DFT results

Compound  Space group  System  Functional  Remark  Result
PtPd2Zn6  C2/m  -2.25% biaxial strain in the (001) plane  LDA  -  density of states within about 0.2 eV of the Fermi level 0.266 states/eV per atom
AcFeO6Br  P312, no. 149  on the lattice of AcFeO6I  r2SCAN  doubtful: the run may have ended in a false, metastable or unconverged electronic or spin state  magnetic moment 0.33 μB per atom